Calculated properties

r²SCAN+SOC run on orthorhombic Os2LaB2 (space group Fddd), neutral La on the Os site (La_Os), 30-atom supercell finished: density of states within about 0.4 eV of the Fermi level = 0.312 states/eV per atom
r²SCAN+rVV10 run on tetragonal Ga2NiRh4Mn (space group P4/mmm), Zn incorporated on the Ni sublattice (Zn_Ni), 1 of 4 replaced finished: density of states within about 0.4 eV of the Fermi level = 0.467 states/eV per atom, spin polarisation near the Fermi level = 12.35 %, net spin moment of the cell = 24.54 μB, largest spin moment on one atom = 3.897 μB
r²SCAN+SOC run on rhombohedral V3Ta2Hf2C7 (space group R-3m), Zr incorporated on the Ta sublattice (Zr_Ta), x_Zr = 16.7% finished: density of states within about 0.4 eV of the Fermi level = 0.391 states/eV per atom
DFT-LDA run on orthorhombic Mo3TiSe8 (space group Pmm2), P incorporated on the Se sublattice (P_Se) (site 3 of 4), 1 of 16 replaced finished: density of states within about 0.4 eV of the Fermi level = 0.480 states/eV per atom